Calculated properties

| crystal | symmetry | functional | result |
|---|---|---|---|
| Sc₂NiSn₂ | C2/m | r²SCAN | interband contribution to ε2 at 0.5 eV 51; interband contribution to ε2 at 0.75 eV 31; interband contribution to ε2 at 1 eV 26; interband contribution to ε2 at 1.25 eV 20; interband contribution to ε2 at 1.5 eV 19; interband contribution to ε2 at 2 eV 16 |
| Cs₂Tm₂US₆ | C2/m | r2SCAN+rVV10 | Tm–S nearest-neighbor distance 2.70 Å; U–S nearest-neighbor distance 2.71 Å; Cs–S nearest-neighbor distance 3.47 Å |